formula	symmetry	functional	isotropic shear modulus μ (Hill approximation) [GPa]	Hill-averaged Young's modulus [GPa]	stiffness matrix element C11 [GPa]	stiffness matrix element C12 [GPa]	stiffness matrix element C44 [GPa]	νH
cadmium oxide (CdO)	F-43m, cubic	r²SCAN	15.64	44.77	116.2	104.0	28.81	0.431